Computed values

Within PBE0-D3(BJ) on r²SCAN+rVV10 geometries, one HCl molecule in densified amorphous SiO2 (at one cell's bottleneck, in a ring of 8 Si and 8 O atoms, centred 1.77 Å from the nearest atom of the undisturbed glass, closest contact H to O 1.71 Å) (remark: not checked against measurements; the glass is a bond-switching model; for the intact gas, which may also react with the glass) is found to have a permeation barrier (highest point on the lowest-barrier path through the glass, relative to the free gas) of 1.98 eV and a migration barrier from the lowest-energy site to the highest saddle point on the most favorable path through the glass of 2.21 eV.
One H2O molecule in Si36F8O68 model of FSG (SiOF) containing 7 atom % F (in the ring of 7 Si and 7 O forming one cell's limiting constriction, whose centre lies 2.08 Å from the nearest atom of the undistorted network, shortest contact 2.17 Å for H···O) was studied in PBE0-D3(BJ) on r²SCAN+rVV10 geometries (remark: not checked against measurements; the glass is a bond-switching model; one of the path's saddles is unconfirmed, so the barrier may be too low), where its permeation barrier (highest point on the lowest-barrier path through the glass, relative to the free gas) equals 0.14 eV and its migration barrier from the lowest-energy site to the highest saddle point on the most favorable path through the glass equals 0.64 eV.
One Ar atom in hydrogenated amorphous silicon carbonitride (SiCN:H) with 21% H (modelled as Si46N32C26H28) (at one cell's bottleneck, in a ring of 9 Si, 4 C and 5 N atoms, centred 1.34 Å from the nearest atom of the undisturbed glass, closest contact Ar to H 2.05 Å) was studied in PBE0-D3(BJ) on r²SCAN+rVV10 geometries (remark: not checked against measurements; the glass is a bond-switching model), where its permeation barrier (highest point on the lowest-barrier path through the glass, relative to the free gas) equals 2.52 eV and its migration barrier from the lowest-energy site to the highest saddle point on the most favorable path through the glass equals 2.41 eV.
Within rev-vdW-DF2 on r²SCAN+rVV10 geometries, one N2 molecule in amorphous porous organosilicate (SiCOH) with a 2:3 molar ratio of methyl groups to silicon (Si27C18O45H54 structural model) (at the bottleneck of one simulation cell, centered 2.56 Å from the nearest atom of the unperturbed glass, shortest guest–host contact N···H 2.81 Å) (remark: not checked against measurements; the glass is a bond-switching model; a lower path may be missing; the top is approximate, as no saddle converged) is found to have a permeation barrier (highest point on the lowest-barrier path through the glass, relative to the free gas) of -0.11 eV and a migration barrier from the lowest-energy site to the highest saddle point on the most favorable path through the glass of 0.13 eV.
One Ne atom in bridged organosilica glass (SiCOH) with 25% CH2 and 75% O bridges (simulated as Si32C16O48H32) (at the bottleneck of one simulation cell, in a ring of 8 Si, 2 C and 6 O atoms, centered 2.15 Å from the nearest atom of the unperturbed glass, shortest contact Ne–H 2.24 Å) was studied in PBE0-D3(BJ) on r²SCAN+rVV10 geometries (remark: not checked against measurements; the glass is a bond-switching model), where its permeation barrier (highest point on the lowest-barrier path through the glass, relative to the free gas) equals 0.43 eV and its migration barrier from the lowest-energy site to the highest saddle point on the most favorable path through the glass equals 0.50 eV.
One Ar atom in Si36O75H6 model of amorphous SiO2 with a 1:6 OH-to-Si ratio (at the bottleneck of one simulation cell, centered 0.73 Å from the nearest atom of the unperturbed glass, shortest guest–host contact Ar···H 2.52 Å) was studied in rev-vdW-DF2 on r²SCAN+rVV10 geometries (remark: not checked against measurements; the glass is a bond-switching model), where its permeation barrier (highest point on the lowest-barrier path through the glass, relative to the free gas) equals 0.93 eV and its migration barrier from the lowest-energy site to the highest saddle point on the most favorable path through the glass equals 1.10 eV.
Within rev-vdW-DF2 on r²SCAN+rVV10 geometries, one HCl molecule in H-containing amorphous SiOCN (11 at.% H, simulated as Si40O40N18C10H14) (at one cell's bottleneck, in a ring of 8 Si, 1 C, 2 N and 5 O atoms, centred 2.19 Å from the nearest atom of the undisturbed glass, closest contact H to H 2.09 Å) (remark: not checked against measurements; the glass is a bond-switching model; for the intact gas, which may also react with the glass) is found to have a permeation barrier (highest point on the lowest-barrier path through the glass, relative to the free gas) of 0.55 eV and a migration barrier from the lowest-energy site to the highest saddle point on the most favorable path through the glass of 1.03 eV.
One Kr atom in H-free amorphous silicon oxycarbide with 9 at.% C (Si42C10O64 model) (passing through a ring of 12 Si, 1 C and 11 O at one periodic cell's bottleneck, centred 2.78 Å from the nearest atom of the undisturbed structure, closest contact 2.90 Å between Kr of the gas and O of the glass) was studied in r²SCAN on r²SCAN+rVV10 geometries (remark: not checked against measurements; the glass is a bond-switching model), where its permeation barrier (highest point on the lowest-barrier path through the glass, relative to the free gas) equals 0.30 eV and its migration barrier from the lowest-energy site to the highest saddle point on the most favorable path through the glass equals 0.39 eV.